Calculations on an O vacancy with added 2 H near the interface of amorphous Al2O3 on β-Ga2O3(-201) (in the amorphous Al2O3, 1.1 Å away from interface 1) with r2SCAN (remark: one site in one model; the passivant doesn't stay bonded at the defect; a nearby site is lower; a lower state of another sort isn't counted; includes a wider rearrangement of the stack; its depth differs with its charge; the same calculation in HSE06 missed its lab check) yield a thermodynamic transition level ε(+4/+2) relative to the β-Ga2O3 VBM of 0.97 eV.